Calculated properties

Task: estimate the optB88-vdW//rev-vdW-DF2 result for SiH2N(CH3)2 adsorbed on Si-terminated NbSi2(10-12) (remark: the same calculation in rev-vdW-DF2 missed its lab check).
Answer: formation energy (against CH4(g), NH3(g), SiH4(g) and H2(g)) -0.07 eV

Q: What does r²SCAN+rVV10 give for one nickel atom adsorbed on the bare (001) face of β-phase Mo2N (unreacted with the surface) (remark: this method missed its lab check; the slab's magnetism may be an artefact)?
A: The binding energy against the free atom (positive if bound) is 4.05 eV.